Computed values

crystal, space group, case, functional, remark, result
α-cristobalite SiO₂(101) with a single-silanol density of 4.9 nm⁻², -, "band of the O-H stretch of hydrogen-bonded OH bonded to Si (the lower in wavenumber of 2 such; one mode per cell) at the reacting site after the step O-MoCl4* + H2O → O-MoCl3(OH)* + HCl (earlier: MoCl5 binds at O-H and loses Cl as HCl), 1.6 nm² supercell", rev-vdW-DF2, such values missed their lab check in r2SCAN+rVV10; the product may have lower forms, wave number (harmonic) 3433 cm⁻¹
monoclinic ZrO2, P21/c, "Si on Zr's site next to a vacancy of Zr, charge -4, C1 symmetry, local vibrational mode: the highest of 3, mainly a stretch of O-Si", r²SCAN, "its lab check passed, but had no case like this", wave number within the harmonic approximation 1078 cm⁻¹; harmonic frequency with the defect's ²⁸Si replaced by ³⁰Si 1065 cm⁻¹; harmonic vibrational frequency with ¹⁸O substituted for ¹⁶O at an O site 1.58 Å from the defect Si atom 1056 cm⁻¹
2H-tungsten diselenide, -, "Hᵢ–O_Se pair, 2H polytype, at the measured lattice, charge 0, C3v symmetry, local vibrational mode: the 2nd highest of 4, a bend or wag of H across its bond to O, 2-fold degenerate", RPBE, -, harmonic frequency calculated in the 72-atom host supercell with one k-point 728 cm⁻¹
"NH₂/NH-terminated β-Si₃N₄(101̄0) (4.5 NH₂ nm⁻², 4.5 NH nm⁻²)", -, "band of the Si-N stretch of NH2 bonded to Si (mixed with the motion of the slab's own bonds; 6 modes per cell) at the reacting site before the step N-H* + HfCl4 → N-HfCl3* + HCl, 1.3 nm² supercell", rev-vdW-DF2, such values missed their lab check in r2SCAN+rVV10, intensity-weighted mean harmonic frequency 839 cm⁻¹
bare Rh(111), -, "band of the antisymmetric deformation of CH3 bonded to Al (mixed with the antisymmetric deformation of CH3 bonded to Al and Rh; 2 modes per cell) at the reacting site before the step Cl* + AlMe2* → AlMe2Cl (earlier: AlMe2Cl monomer dissociates at its bond to Cl), 1.0 nm² cell", rev-vdW-DF2, such values missed their lab check in r2SCAN+rVV10, intensity-weighted mean harmonic frequency 1386 cm⁻¹
"α-Al₂O₃(0001) (hydroxylated, bridging OH: 15.3 nm⁻²)", -, "band of the symmetric N-C stretch of CH3 bonded to N (mixed with the bend of OH bonded to two Al; rock of CH3 bonded to N; one mode per cell) at the reacting site before the step O-H* + O-SiMe2(NMe2)* → (O)2SiMe2* + HNMe2 (earlier: SiMe2(NMe2)2 binds at O-H and loses NMe2 as HNMe2), 1.4 nm² supercell", r2SCAN+rVV10, such values missed their lab check in r2SCAN+rVV10, wave number (harmonic) 981 cm⁻¹
baddeleyite-type hafnium oxide, -, "Sn_Hf–N_O pair, charge +2, at a 3-fold site of O, C1 symmetry, local vibrational mode: the only one, mainly a stretch of O-N", PBEsol at r2SCAN's lattice, "its lab check passed, but had no case like this", wave number within the harmonic approximation 988 cm⁻¹
amorphous InGaZnO4 with 6.9 OH per nm², -, "band of the bend of OH bonded to two Zn (one mode per cell) at the reacting site before the step O-H* + SiH3(NiPr2) → O-SiH3* + HNiPr2, 1.2 nm² cell", rev-vdW-DF2, "such values missed their lab check in r2SCAN+rVV10; one small patch, and a learned potential made the glass", wave number (harmonic) 869 cm⁻¹
wurtzite GaN, P63mc, "Fe on Ga's site next to interstitial Be, charge +2, Cs symmetry, local vibrational mode: the 2nd highest of 5", RPBE at r2SCAN's lattice, -, wave number within the harmonic approximation 819 cm⁻¹
bare tungsten (110) substrate, -, "band of the skeletal bend at Si bonded to three C and three W (mixed with the W-C stretch of CH3 bonded to Si and W; symmetric W-Si stretch of Si bonded to three C and three W; one mode per cell) at the reacting site after the step SiMe3(NMe2) → SiMe3* + NMe2*, 1.1 nm² supercell", PBEsol, such values missed their lab check in r2SCAN+rVV10; the product may have lower forms, wave number (harmonic) 329 cm⁻¹
"Ge(100)-(2×1), with one H on each dimer atom", -, "band of the N-C stretch of CH3 bonded to N (mixed with the N-C stretch of CH2 bonded to C and N; C-C stretch of CH3 bonded to C; the higher in wavenumber of 2 such; 2 modes per cell) at the reacting site after the step Ge-H* + Hf(NEtMe)4 → Ge-Hf(NEtMe)3* + HNEtMe, 1.3 nm² cell", r2SCAN+rVV10, the product may have lower forms, intensity-weighted mean harmonic frequency 1147 cm⁻¹
"H₂S/zb-ZnS(110) (one molecule per top-layer Zn, 1/3 dissociated into SH and H)", -, "band of the wag of SH2 bonded to Zn (mixed with the rock of SH2 bonded to Zn; the higher in wavenumber of 2 such; one mode per cell) at the reacting site after the step S-H* + HfCl4 → S-HfCl3* + HCl, 1.2 nm² supercell", rev-vdW-DF2, the product may have lower forms, wave number (harmonic) 536 cm⁻¹
wurtzite AlN, P63mc, "B on Al's site next to O on N's site, charge 0, Cs symmetry, local vibrational mode: the only one, mostly of atoms other than the defect's B and O, in a phonon gap", r²SCAN, "its lab check passed, but had no case like this", wave number within the harmonic approximation 595 cm⁻¹; harmonic local-mode frequency with boron-10 substituted for the defect's boron-11 atom 596 cm⁻¹
bare Mo(110), -, "band of the C-H stretch of CH3 bonded to three Mo (the 2nd highest in wavenumber of 3 such; one mode per cell) at the reacting site after the step InMe3 → InMe2* + Me*, 1.1 nm² cell", PBEsol, such values missed their lab check in r2SCAN+rVV10; the product may have lower forms, wave number (harmonic) 2661 cm⁻¹
"hydroxylated bixbyite Y2O3(111), with 3.1 bridging OH per nm²", -, "band of the antisymmetric C-H stretch of CH3 bonded to Si (6 modes per cell) at the reacting site after the step O-H* + SiMe3(NMe2) → O-SiMe3* + HNMe2, 1.9 nm² cell", rev-vdW-DF2, such values missed their lab check in r2SCAN+rVV10; the product may have lower forms, intensity-weighted mean harmonic frequency 2985 cm⁻¹
ZB gallium arsenide, -, "B_Ga–As_Ga pair, charge +1, Cs symmetry, local vibrational mode: the 3rd highest of 3", PBEsol at r2SCAN's lattice, -, harmonic frequency calculated in the 64-atom host supercell with one k-point 503 cm⁻¹